Task: estimate the LDA (VWN) result for Ta₃MoGe₂C₂ [P3m1].
Answer: electronic density of states near the Fermi level (within about 0.2 eV) 0.381 states/eV per atom

Task: estimate the WC+SOC result for Pt₃Cu [P4/mmm] (on the lattice of Au3Cu).
Answer: electronic density of states near the Fermi level (within about 0.2 eV) 1.490 states/eV per atom and average vF 2.562 10⁵ m/s

Q: What does OFR2 give for YRh₂B₂ [Fddd]?
A: The electronic density of states near the Fermi level (within about 0.2 eV) is 0.422 states/eV per atom.

Q: What does DFT-r2SCAN give for MgAuZn₂Se₄ [I4̄2m]?
A: The electronic density of states near the Fermi level (within about 0.2 eV) is 0.599 states/eV per atom.

Task: estimate the HISS result for Pt₂AgB [R3m].
Answer: electronic density of states near the Fermi level (within about 0.2 eV) 0.178 states/eV per atom and average vF 8.701 10⁵ m/s

Task: estimate the r2SCAN+rVV10 result for Hf2VSi2Ge [Cmmm].
Answer: electronic density of states near the Fermi level (within about 0.2 eV) 0.578 states/eV per atom

Q: What does DFT-HSE06 give for Cu3Au-type Ni₃In (+1.2% uniaxial strain along [001])?
A: The electronic density of states near the Fermi level (within about 0.2 eV) is 0.324 states/eV per atom, the spin polarisation in the vicinity of the Fermi level is -4.24 %, the highest spin moment of any atom is 0.585 μ_B, the strain energy per atom is 0.574 meV per atom and the uniaxial stress σ (positive in tension) is 1.150 GPa.

Task: estimate the AM05+SOC result for MoCo2 [Immm] (+3% biaxial strain in the (001) plane).
Answer: electronic density of states near the Fermi level (within about 0.2 eV) 1.446 states/eV per atom, highest spin moment of any atom 0.820 μ_B and largest absolute orbital contribution to an atom's magnetic moment 0.065 μ_B

Task: estimate the r2SCAN+SOC result for AuAg₂Zn [P4/mmm] (on the lattice of AuCu2Zn).
Answer: electronic density of states near the Fermi level (within about 0.2 eV) 0.252 states/eV per atom

Task: estimate the r2SCAN+SOC result for ordered Hf₀.₅Ti₀.₅MoN [Pm].
Answer: electronic density of states near the Fermi level (within about 0.2 eV) 0.431 states/eV per atom

Q: What does DFT-r2SCAN give for TaGaP [P4/nmm] (on the lattice of TaSiP)?
A: The electronic density of states near the Fermi level (within about 0.2 eV) is 0.334 states/eV per atom.

Task: estimate the DFT-r2SCAN result for hexagonal FeGe [P6/mmm] (+1.5% biaxial strain in the (10-10) plane).
Answer: electronic density of states near the Fermi level (within about 0.2 eV) 0.505 states/eV per atom, spin polarisation in the vicinity of the Fermi level 2.14 %, highest spin moment of any atom 2.473 μ_B, strain energy per atom 4.595 meV per atom and average in-plane normal stress (+ tensile, − compressive) 3.176 GPa
In experiments on unstrained FeGe (hexagonal, P6/mmm), the ordered moment is 1.7 μB (for Fe, neutron diffraction).

Task: estimate the DFT (LDA) result for Hf₅Cd [P4/mmm] (+2% uniaxial strain along [100]).
Answer: electronic density of states near the Fermi level (within about 0.2 eV) 1.229 states/eV per atom

Q: What does DFT-PBEsol give for MgTiAuZn [F4̄3m]?
A: The electronic density of states near the Fermi level (within about 0.2 eV) is 0.537 states/eV per atom, the average vF is 3.857 10⁵ m/s, the arithmetic mean of the Voigt and Reuss shear moduli is 46.13 GPa, the E_Hill is 121.8 GPa, the C11 is 138.4 GPa and the C12 is 100.3 GPa.

Task: estimate the DFT (LDA) result for W4AlGe [I422].
Answer: electronic density of states near the Fermi level (within about 0.2 eV) 0.640 states/eV per atom

Task: estimate the DFT-HSE06 result for Sn2Si2CGe3 [Pmm2].
Answer: electronic density of states near the Fermi level (within about 0.2 eV) 0.064 states/eV per atom

Q: What does DFT-PBEsol give for Zr6Si2P [P-62m] (on the lattice of Zr6Al2P)?
A: The electronic density of states near the Fermi level (within about 0.2 eV) is 0.393 states/eV per atom.

Q: What does DFT-HSE06 give for SrAlO₃ [Pm3̄m] (+1.5% shear strain between [110] and [001])?
A: The electronic density of states near the Fermi level (within about 0.2 eV) is 0.454 states/eV per atom, the strain energy per atom is 0.611 meV per atom and the shearing stress is 1.238 GPa.

Q: What does DFT (LDA) give for Ag₂HfZn₃ [P4/mmm] (on the lattice of Mg2HfZn3)?
A: The electronic density of states near the Fermi level (within about 0.2 eV) is 0.419 states/eV per atom.

Q: What does r2SCAN+D3(BJ) give for AgBrCl [P21/m] (+1% uniaxial strain along [010])?
A: The electronic density of states near the Fermi level (within about 0.2 eV) is 0.725 states/eV per atom, the strain energy per atom is 0.386 meV per atom and the uniaxial stress σ (positive in tension) is 0.464 GPa.

Q: What does DFT-HSE06 give for ZrTa2CN2 [I4mm]?
A: The electronic density of states near the Fermi level (within about 0.2 eV) is 0.250 states/eV per atom.

Task: estimate the DFT-PBEsol result for Cu5InTe [P4/mmm].
Answer: electronic density of states near the Fermi level (within about 0.2 eV) 0.289 states/eV per atom, arithmetic mean of the Voigt and Reuss shear moduli 33.80 GPa, E_Hill 91.73 GPa, C11 128.1 GPa, C12 89.96 GPa and C13 93.54 GPa

Task: estimate the optB86b-vdW result for TiIrCu [Cmcm] (at 7.5 GPa).
Answer: electronic density of states near the Fermi level (within about 0.2 eV) 0.516 states/eV per atom

Task: estimate the DFT (LDA) result for ordered Hf₀.₅Zr₁.₅Pt [P4mm].
Answer: electronic density of states near the Fermi level (within about 0.2 eV) 0.531 states/eV per atom

Q: What does DFT (LDA) give for Nb3Co2Cu [P-3m1]?
A: The electronic density of states near the Fermi level (within about 0.2 eV) is 0.868 states/eV per atom.

Q: What does DFT (LDA) give for PtCu₃ [C2/m]?
A: The electronic density of states near the Fermi level (within about 0.2 eV) is 0.357 states/eV per atom and the average vF is 6.809 10⁵ m/s.

Task: estimate the DFT-PBEsol result for ScCo₃B [Pm3̄m].
Answer: electronic density of states near the Fermi level (within about 0.2 eV) 0.468 states/eV per atom, spin polarisation in the vicinity of the Fermi level -60.07 %, arithmetic mean of the Voigt and Reuss shear moduli 110.9 GPa, E_Hill 281.6 GPa, C11 433.4 GPa and C12 89.31 GPa

Task: estimate the r2SCAN+SOC result for Ti2WRh3 [P4/mmm].
Answer: electronic density of states near the Fermi level (within about 0.2 eV) 0.846 states/eV per atom

Q: What does MS2 give for CaTiPd₂ [P4/mmm] (on the lattice of CaTiNi2)?
A: The electronic density of states near the Fermi level (within about 0.2 eV) is 0.743 states/eV per atom.

Q: What does vdW-DF-cx give for PdAlF₆ [C2/m]?
A: The electronic density of states near the Fermi level (within about 0.2 eV) is 0.715 states/eV per atom.

Task: estimate the DFT-PBEsol result for TiCoPtGa [I4̄m2] (at 8 GPa).
Answer: electronic density of states near the Fermi level (within about 0.2 eV) 0.419 states/eV per atom and average vF 2.254 10⁵ m/s

Task: estimate the DFT-HSE06 result for Ta₄W₂Ru₃ [P3̄m1].
Answer: electronic density of states near the Fermi level (within about 0.2 eV) 0.657 states/eV per atom